TlAuS (Pmma); r2SCAN+rVV10; magnetic moment: 0.00 μ_B/atom